First-principles data

crystal  space group  method  magnetization M [μB per atom]
K2WBr4Cl2  C2/m  r2SCAN+U+rVV10  0.00